1. m-HfO2 (100) slab in vacuum (P21/c, 6 cation layers), with 1 × (3 O replaced by 2 N) on each face per 27 Å² cell: r2SCAN+rVV10 (remark: the same calculation in HSE06 missed its lab check; the k-mesh can miss a band edge) ionisation energy (from the bulk band edge, face with the higher vacuum level) 6.08 eV, ionisation energy (from the bulk band edge, face with the lower vacuum level) 5.97 eV
2. Pca2_1 ZrO2 (011) slab in vacuum (8 cation layers), polar axis c, bare, faces named by its polarization as cut: HSE06 on r2SCAN+rVV10 geometries (remark: not checked against measurements; the film left that phase as it relaxed, and what it became depends on the search; the k-mesh can miss a band edge) ionisation energy (polarization's positive face) 6.89 eV, ionisation energy (polarization's negative face) 6.89 eV, electron affinity (polarization's positive face) 1.66 eV, electron affinity (polarization's negative face) 1.66 eV, calculated band gap (counting any surface states) 5.22 eV
3. m-Hf0.5Zr0.5O2 (010) slab in vacuum (P21/c, 6 cation layers), Hf and Zr in alternate planes, with 2 HCl taken up on each face per 27 Å² cell: HSE06 on r2SCAN+rVV10 geometries (remark: not checked against measurements; sensitive to the arrangement of H; the k-mesh can miss a band edge) ionisation energy (mean of both faces) 8.51 eV, electron affinity (mean of both faces) 3.85 eV, calculated band gap (counting any surface states) 4.66 eV
4. a free-standing (100) film of 6 cation layers cut from brookite (Pbca) TiO2, indexed on a 9.2 × 5.4 × 5.1 Å cell, with 3 H2O taken up on each face per 28 Å² cell: one-shot HSE06 on r2SCAN+rVV10 orbitals and geometries (remark: this method missed its lab check; some molecules are loosely bound and turn easily; sensitive to the arrangement of H; the k-mesh can miss a band edge) ionisation energy (from the bulk band edge, mean of both faces) 7.55 eV